crystal	symmetry	case	functional	remark	result
O dangling bond (backed by two Al) near the interface of amorphous Al2O3 on monolayer MoS2	-	1.7 Å into the amorphous Al2O3 from interface 1, total charge 0, reaction: O-H + H′2 → O-H′ + HH′	r2SCAN+rVV10	one path at one site in one model; an end point may not be fully relaxed; not checked against measurements	final-state energy relative to the isolated neutral passivated site and gas-phase H2 -0.01 eV
the gas-phase abstraction Ti(CH3CH(CH3)O)4 + CH3 → Ti(CH3CH(CH3)O)3(CH3C(CH3)O) + CH4	-	-	PBE0-D3(BJ)//ωB97X-D3(BJ)	the same calculation in ωB97M-V missed its lab check on activation energies	activation enthalpy at 298 K relative to the separated reactants on the doublet surface 9.3 kJ/mol
CH2NH2* dissociation into CH2* and NH2* on the Si/Ti-terminated Ti5Si3(0001) surface	-	-	rev-vdW-DF2	the program warned about an electronic state	dTS(C-N), breaking bond 2.09 Å; abs(ν_imag) at the TS, rigid slab 382 cm-1; net Bader charge on the adsorbate in the activated complex -0.95 e; ΔZPE‡ (forward) -0.12 eV
gas-phase ligand-exchange reaction GeH3CH2CH3 + Zn(C2H5)2 → GeH2(CH2CH3)2 + ZnH(C2H5)	-	-	ωB97M-V//ωB97X-D3(BJ)	not checked against measurements	enthalpy change of the reaction at 298 K -15.4 kJ/mol; reaction free energy ΔG at 100 °C and 1 bar -9.6 kJ/mol; reaction free energy ΔG at 200 °C and 1 bar -8.5 kJ/mol; reaction free energy ΔG at 300 °C and 1 bar -7.5 kJ/mol; reaction free energy ΔG at 400 °C and 1 bar -6.5 kJ/mol
amorphous MgAl2O4	-	one H2O molecule, at one cell's lowest site, centred 2.18 Å from the nearest atom of the undisturbed glass, closest contact H to O 1.65 Å	r2SCAN on r2SCAN+rVV10 geometries	not checked against measurements; a learned potential made the glass; bonds of the glass change; for the intact gas, which may also react with the glass	incorporation energy relative to the isolated gas species (negative if bound) -0.44 eV
Mo	Im-3m	solute Pt on the (110) surface, unreconstructed, with the step along [1-11], on the vicinal (5 4 -1) surface with terraces 11.5 Å wide, one Pt per 8.1 Å of step, relative to Pt in place of a top-layer Mo atom in the terrace's middle	RPBE on rescaled PBEsol geometries	not checked against measurements	substitutional site energy at a step-edge Mo position -0.24 eV; site energy E_site of an impurity substituting for an outermost-layer Mo atom at the bottom of the step 0.55 eV; relative energy of the step-bound adatom configuration (additional Mo atom taken at the bulk energy per atom) -0.06 eV; terrace adatom site energy E_site (bulk reference for the extra host Mo atom) 0.20 eV
bare Ta(110)	-	N atom (bonded to 2 C and Hf) of intact adsorbed HfCp(NMe2)3, coverage 0.81 per nm²	PBEsol ΔSCF on r2SCAN+rVV10 geometries	not checked against measurements; partly dissociated, with a bond stretched by over 18%; the hole is probably overscreened in this small cell; a charge-transfer final state, so the main line may lie higher	core-level N 1s binding-energy shift (relative to N bonded to 2 C and Hf in gaseous HfCp(NMe2)3, a mean over 3 such atoms, after adding the adsorbate-free surface's work function) 0.21 eV
intermediate, oxidation of Si-Si in Si(OH)3-SiH2F by H2O2 (aq), cluster model of Si	-	3 further explicit waters, etchant at 1 mol/L, multistep oxidation; at this point: with the bond whole	ωB97M-V/SMD//B3LYP-D4	-	Wiberg bond index of the Si–Si bond to the leaving group 0.87; IAO-derived charge of the silicon center 1.47 e; leaving Si atom charge (IAO) 0.84 e
isolated Co adatom on strained Cu(110) (in-plane εxx = εyy = −1.5%)	-	-	transition-state theory on RPBE with r2SCAN+rVV10's prefactor	not checked against measurements	rate constant k_hop(25 °C) per path, easiest direction 8.3e+06 s⁻¹; rate constant k_hop(100 °C) per path, easiest direction 1.1e+08 s⁻¹; rate constant k_hop(250 °C) per path, easiest direction 2e+09 s⁻¹; rate constant k_hop(400 °C) per path, easiest direction 1e+10 s⁻¹
germanium-I	-	vanadium interstitial, at the measured lattice, charge +1, spin 2, about Td symmetry, nucleus: Ge with 4 Ge at 2.45 Å, 6.33 Å from the atom with the most spin, mean of 24 alike	HSE06	a mean over unlike nuclei or directions	atomic spin population (Voronoi partitioning) 0.003 electrons; p-orbital spin population in the atom's PAW sphere 0.001 electrons
bare monoclinic HfO2(001)	-	surface Hf atom (bonded to 4 O, and to N of the adsorbate; 0.8 Å below the adsorbate-free surface's top heavy atom) beside reacted SiMe3(NHSiMe3) (split into C3H10NSi (on Hf) and C3H9Si (on O)), coverage 0.95 per nm²	r2SCAN on r2SCAN+rVV10 geometries	the surface is metastable, as it has a lower form; other products may be lower	net Bader charge of the hafnium atom in the ground state 2.54 e; q_Bader(Hf) with the core hole (hole charge included) 2.65 e
(110) ZnF2	-	reaction Zn(OH)* + F* + H2O(g) → Zn(OH)2* + HF(g) at a top Zn atom (originally bonded to 5 F), 1.65 nm² cell	ωB97M-V//r2SCAN+rVV10	not checked against measurements	reaction energy of ligand uptake 0.15 eV